Computed values

monoclinic HfO2(-111) after fluorination to a coverage of 18.3 F/nm², recoil ejection of F from the surface, PKA: outermost F, F-Hf bonds to the surface: 1, polar angle 25° from the outward normal, random unblocked azimuth, 1.31 nm² cell, 0 K by r2SCAN → bond length d_F–Hf to the substrate before the impulse 1.88 Å, net atomic charge from Bader analysis of the F atom about to be kicked -0.64 e, avg. Bader charge (bonded Hf neighbors, pre-kick) 2.73 e